Computed values

Task: estimate the HSE06 result for In_Sn in rutile SnO2 (lowest formation energy configuration for each q) (remark: not checked against measurements).
Answer: relaxation volume (charge +1, Fermi level at the valence band top) 6.8 Å³ and relaxation volume (charge +1, Fermi level at the conduction band bottom) 15.6 Å³

Task: estimate the r²SCAN result for Sb on Si's site next to interstitial F in diamond cubic Si in Fd-3m (in its lowest form at each charge) (remark: the pair may not be bound).
Answer: relaxation volume (charge +2, Fermi level at the valence band top) 25.8 Å³, relaxation volume (charge +2, Fermi level at the conduction band bottom) 20.2 Å³, slope of the formation energy with tensile biaxial strain in the (001) plane (charge +2, Fermi level at the valence band top, minimum over orientations) -200 meV/%, slope of the formation energy with tensile biaxial strain in the (001) plane (charge +2, Fermi level at the valence band top, maximum over orientations) -193 meV/%, slope of the formation energy with tensile strain under uniaxial stress along [110] (charge +2, Fermi level at the valence band top, minimum over orientations) -138 meV/% and slope of the formation energy with tensile strain under uniaxial stress along [110] (charge +2, Fermi level at the valence band top, maximum over orientations) -48 meV/%

Task: estimate the r²SCAN result for V_Al at the (112) APB in cubic NiAl in Pm-3m, no. 221 (R = 1/2[11-1]).
Answer: relaxation volume (far from the fault) -5.3 Å³

Q: What does RPBE give for Zn_W in α-W (remark: the same calculation in PBEsol missed its lab check)?
A: The relaxation volume is -1.4 Å³, the slope of the formation energy with tensile biaxial strain in the (110) plane is 29 meV/% and the slope of the formation energy with tensile strain under uniaxial stress along [100] is 11 meV/%.